Computed values

| Crystal | Symmetry | Method | Valence-band separation Ev1 − Ev2 within the VBM spin channel [eV] |
|---|---|---|---|
| Ba3CaTc2O9 | P-3m1 | DFT-r2SCAN | 0.00 |